First-principles data

We ran DFT-PBEsol on Ir<sub>8</sub>Li<sub>3</sub>HgGe<sub>4</sub> (I4/mmm) and found that its G<sub>H</sub> is 69.47 GPa, its Young's modulus (Voigt–Reuss–Hill average) is 184.5 GPa, its c<sub>11</sub> is 323.9 GPa, its c<sub>12</sub> is 167.7 GPa, its c<sub>13</sub> is 125.6 GPa and its c<sub>33</sub> is 196.9 GPa.
We ran DFT-PBEsol on Co<sub>3</sub>Pt<sub>2</sub>Cu (C2/m) and found that its E<sub>f</sub> is -0.04 eV/atom.
We ran DFT-HSE06 on chalcopyrite MgSiP<sub>2</sub> (-4.5% [110] uniaxial strain, lateral dimensions fixed) and found that its average electron effective mass is 0.33 m_0.
When BaRuPF (P4/nmm) (+1% [100] uniaxial strain) is calculated with DFT-r2SCAN, the D(E) averaged from about 0.2 eV below to about 0.2 eV above E<sub>F</sub> is 0.262 states/eV per atom, the strain energy E<sub>s</sub> is 0.736 meV per atom and the longitudinal stress in uniaxial tension (+) or compression (−) is 1.189 GPa.
When Al (Fm-3m) is calculated with DFT-PBEsol, the D(E) averaged from about 0.2 eV below to about 0.2 eV above E<sub>F</sub> is 0.383 states/eV per atom and the mean Fermi speed is 14.92 10⁵ m/s.
We ran MACE-MPA-0 (machine-learned potential) on Al<sub>4</sub>PBiSb<sub>2</sub> (I-42m) (remark: without LO-TO splitting) and found that its highest optical phonon frequency at Γ is 336 cm^-1.
When ordered Mn<sub>2</sub>FeGe<sub>0.5</sub>Si<sub>0.5</sub> (P-4m2) (biaxial ε<sub>∥</sub> = -2.4%, (001) plane) is calculated with MACE-MPA-0 (machine-learned potential), the mean atomic volume is 11.2 Å3/atom.
We ran DFT-HSE06 on ordered LiTaSe<sub>0.5</sub>Te<sub>1.5</sub> (P3m1) and found that its computed bandgap is 0.92 eV.
When W<sub>2</sub>GaC (R3m) is calculated with DFT-HSE06, the D(E) averaged from about 0.2 eV below to about 0.2 eV above E<sub>F</sub> is 0.454 states/eV per atom, the mean Fermi speed is 5.846 10⁵ m/s, the G<sub>H</sub> is 115.0 GPa, the Young's modulus (Voigt–Reuss–Hill average) is 295.8 GPa, the c<sub>11</sub> is 350.6 GPa and the c<sub>12</sub> is 113.8 GPa.
When Mo4AuGeC2 (P-6m2) is calculated with DFT-r2SCAN, the c<sub>33</sub> is 322.8 GPa, the c<sub>44</sub> is 72.09 GPa, the Poisson's ratio (Voigt–Reuss–Hill average) is 0.349, the longitudinal wave speed c<sub>L</sub> in a polycrystal is 5.633 km s⁻¹, the v<sub>t</sub> (polycrystal) is 2.716 km s⁻¹ and the Debye temperature (elastic) is 380.5 K.
When Ga3AlPAs3 (Pmm2) is calculated with vdW-DF2 (remark: doubtful: it includes the strain energy of another functional's geometry), the E<sub>f</sub> is -0.38 eV/atom.
We ran DFT-HSE06 on SrLaRu<sub>2</sub>Si<sub>2</sub> (P4mm) and found that its E<sub>f</sub> is -0.80 eV/atom.